When Mo diffusion along the symmetrical [1-10] tilt boundary (Σ = 3, (112) boundary plane) in body-centred cubic W is calculated with PBEsol (remark: the same calculation in r2SCAN missed its lab check), the segregation energy referenced to the solute's lowest-energy site in bulk W (negative values favor segregation) is -0.04 eV.